First-principles data

1. NaCoTaO4 (Pc, monoclinic): r²SCAN+U (remark: the magnetic order is undecided) largest atomic moment 2.46 μB, magnetisation 0.08 T, lead of parallel spins over the best other order -51.2 meV per magnetic atom